We ran HSE06+SOC on conduction electrons in Ba2 Bi2 Ca1 in Cmc2_1 and found that its Seebeck coefficient at 600 K (doping 1e+18 per cm³) is -479 μV/K, its Seebeck coefficient at 600 K (doping 1e+19 per cm³) is -286 μV/K, its Seebeck coefficient at 600 K (doping 1e+20 per cm³) is -125 μV/K and its Seebeck coefficient at 600 K (doping 1e+21 per cm³) is -61 μV/K. We ran r2SCAN+SOC on conduction electrons in Ni1 Se7 Ta2 in C2/m (remark: The undoped crystal's own electrons and holes change the coefficient by 10 μV/K or more up to 10²⁰ per cm³ at 300 K, up to 10²⁰ at 600 K and up to 10²¹ at 900 K, and the second set's often at heavier doping and lower temperature too. Those values, of which some even have their sign reversed, hang on the overlap, and on giving electrons and holes the same relaxation time. r2SCAN can close a real gap. HSE06 gives these bands no gap) and found that its Seebeck coefficient at 600 K (doping 1e+18 per cm³) is 2 μV/K, its Seebeck coefficient at 600 K (doping 1e+19 per cm³) is 2 μV/K and its Seebeck coefficient at 600 K (doping 1e+20 per cm³) is -2 μV/K. When conduction electrons in Al1 Se1 Sn1 in R-3m is calculated with HSE06+SOC, the Seebeck coefficient at 600 K (doping 1e+18 per cm³) is -19 μV/K. When conduction electrons in Co2 Nb4 Pd1 Se12 in C2/m is calculated with r2SCAN+SOC (remark: The undoped crystal's own electrons and holes change the coefficient by 10 μV/K or more up to 10²⁰ per cm³ at 300 K, up to 10²⁰ at 600 K and up to 10²⁰ at 900 K, and the second set's often at heavier doping and lower temperature too. Those values hang on the overlap, and on giving electrons and holes the same relaxation time. r2SCAN can close a real gap), the Seebeck coefficient at 600 K (doping 1e+18 per cm³) is -18 μV/K, the Seebeck coefficient at 600 K (doping 1e+19 per cm³) is -18 μV/K and the Seebeck coefficient at 600 K (doping 1e+20 per cm³) is -20 μV/K.